DFT results

According to LAK on r²SCAN geometries, an O atom (bonded to 4 Zn; 2.60 Å from the defect) at interstitial H (charge +1; as a hydroxyl; nearest metals Zn at 2.3 Å, Ga at 2.4 Å, Zn at 2.4 Å, In at 2.6 Å and Zn at 2.7 Å) in a-InGaZnO4 (cooling rate 3 K/ps) (remark: such values missed their lab check; a learned potential made the glass; the sign means little, as η is near 1) has a quadrupole coupling C_Q of ¹⁷O of -1.51 MHz. At the DFT-r2SCAN level, an O atom (bonded to 3 Ga; 2.61 Å from the defect) at an O vacancy holding one H (charge -1; as H on metal; the missing O was bonded to 2 Ga and 1 Zn; nearest metals Ga at 1.2 Å, Ga at 1.8 Å, Zn at 2.5 Å, Ga at 3.3 Å and Ga at 3.3 Å) in a-Ga-Zn-O (cation ratio Ga:Zn = 5:1) (remark: such values missed their lab check; a learned potential made the glass; metals trap two of the electrons, and in HSE06 such forms are almost never as stable as charge +1) shows a quadrupole coupling C_Q of ¹⁷O of 5.12 MHz and a field-gradient asymmetry η of 0.52.